Simulation summary

[PET-MAD-S 1.6 (machine-learned potential)] ordered Ga0.5Al0.5P (Pmm2, orthorhombic): energy relative to the Pm ordering with 44% unlike pairs = 0.762 meV per atom